Crystal & Symmetry & Case & Method & Result & experiment \\
\hline
Ir$_{7}$Mg$_{4}$Ge$_{6}$ & Im$\bar{3}$m & - & r²SCAN & formation energy -0.5 eV/atom & - \\
SnSc$_{4}$Se$_{3}$ & I4/mmm & - & r2SCAN+rVV10 & magnetic moment 0.0 μB/atom & - \\
MgZr2O5 & C2/c & - & r²SCAN & magnetic moment 0.0 μB/atom & - \\
LiCd2In5As4Te4 & P-421m & neutral Cd vacancy & r²SCAN & change of the net moment by a vacancy 0.00 μB & - \\
HfSb2 & C2/m & (001) surface & r²SCAN & work function 4.8 eV & - \\
MgLa$_{4}$Si$_{4}$ & Pnma & - & r²SCAN & bulk modulus 62 GPa & - \\
K$_{9}$HC$_{13}$O(OH)$_{8}$ & P1 & - & HSE & computed least direct gap 0.58 eV & - \\
Heusler InTiCu$_{2}$ & Fm$\bar{3}$m & (110) face & r²SCAN & work function 4.7 eV & - \\
CuYSe$_{2}$ & P3m1 & - & r²SCAN & density 5.58 g/cm³; cohesive energy 4.70 eV/atom & CuYSe2 (trigonal, P-3): density = 5.57 g/cm³ (X-ray) \\
AgHg2BS4 & I-42m & (001) surface & r²SCAN & ionization potential 5.2 eV & - \\
AlSI & Pca2$_{1}$ & sulfur-site phosphorus & the study of a defect (r2SCAN+rVV10, against HSE06's band edges) & defect's formation energy in mid-gap, under the growth that favours it 0.94 eV & - \\
La2Mo3O12 & C2/c & - & r²SCAN & formation energy -2.7 eV/atom & formation enthalpy = -4324 kJ/mol (monoclinic) \\